Computed values

[LDA] Au₅Cr [C2/m, #12] (remark: not the ground state): calculated band-gap energy = 0.00 eV
[AM05] BiLi₂NaBr₆ [R3̄, #148]: average high-frequency dielectric constant = 3.734, static refractive index n(0) averaged over directions = 1.933, signed birefringence (n_ε − n_ω) = -0.200
[SevenNet-0 (machine-learned potential)] In₄Cu₂Ni [R3̄m, #166], fixed NiAu₂In₄ cell: softest optical mode frequency at q = 0 (negative if unstable) = 48.88 cm-1
[LAK] GaN [P4₂/mnm, #136]: calculated band-gap energy = 2.45 eV [measured: GaN (hexagonal): band gap = 3.4 eV (298 K, direct, approximate)]
[HSE06] BeMg₃STe₃ [R3m, #160]: elastic stiffness c13 = 27.62 GPa, elastic stiffness c33 = 80.33 GPa, elastic stiffness c44 = 17.52 GPa, VRH Poisson's ratio = 0.317, longitudinal wave speed c_L in a polycrystal = 4.415 km/s, transverse elastic wave velocity in the polycrystal = 2.287 km/s
[PBEsol] ordered Cd₀.₅Zn₀.₅O [P4̄m2, #115] (remark: without LO-TO splitting): highest Γ-point phonon frequency = 495 cm-1
[HISS] Co₄Ni₃Ge₂ [P3̄m1, #164] (remark: doubtful): volume = 12.3 Å³/atom
[PBEsol] CsAcF4 [P4/mmm], +3% uniaxial strain along [001]: calculated band-gap energy = 5.97 eV
[MACE-MPA-0 (machine-learned potential)] Pd₃Nb₂ [Immm, #71], ε_[010] = -1.5%, uniaxial (remark: without LO-TO splitting): highest Γ-point phonon frequency = 181 cm-1
[PBEsol] Cd5SSe4 [R3m]: volume = 27.4 Å³/atom
[BEEF-vdW] As₃Se₂ [R3̄m, #166]: formation energy = 0.00 eV/atom
[r2SCAN] ordered PbTi₀.₅Zr₀.₅O₃ [P4mm, #99]: calculated density = 7.878 g/cm³, mean nearest-neighbour distance = 2.062 Å, lattice constant a = 3.999 Å, mean Zr-site bond distance (CN = 6) = 2.129 Å